Within HSE, ZnAl2O4 spinel is found to have a lowest q = 0 optical phonon frequency ν_opt (minus sign if imaginary) of 195.4 cm⁻¹.